Simulation summary

| Compound | Symmetry | Theory | Reflectance at 589 nm [%] | Refractive index at 589 nm | Extinction coefficient at 589 nm | Refractive index at 193 nm | Extinction coefficient at 193 nm |
|---|---|---|---|---|---|---|---|
| In3Sn3GaBi | Pmm2, no. 25 | DFT-PBEsol | 85.26 | 1.778 | 6.366 | 0.214 | 1.949 |
| In2B2As3Sb | P1, no. 1 | DFT-r2SCAN | 38.87 | 4.128 | 0.846 | 1.247 | 2.560 |
| Au3Ag | Pmm2, no. 25 | SCAN+rVV10 | 71.22 | 0.983 | 3.119 | 1.427 | 1.358 |
| Hf2Co7NiGa6 | Fmm2, no. 42 | DFT-PBEsol | 51.16 | 3.418 | 2.912 | 1.942 | 2.360 |
| Hf2TiRu2NiGa2Al | Pm | DFT-PBEsol | 54.85 | 3.719 | 3.268 | 1.216 | 2.191 |
| FeAl5Cd | Ama2, no. 40 | DFT-r2SCAN | 61.64 | 4.773 | 4.055 | 0.543 | 2.475 |
| copper molybdate | C2/c, no. 15 | DFT-PBEsol | 27.18 | 3.043 | 0.607 | 2.038 | 1.255 |
| Co12HfTiSi8 | P-6m2 | DFT-PBEsol | 50.22 | 3.179 | 2.842 | 2.076 | 2.322 |